{"compound": "tetragonal PdNiGe", "space_group": "P4/nmm", "system": "+1.5% [110] uniaxial strain", "method": "rev-vdW-DF2", "average volume per atom [Å^3/atom]": 14.0}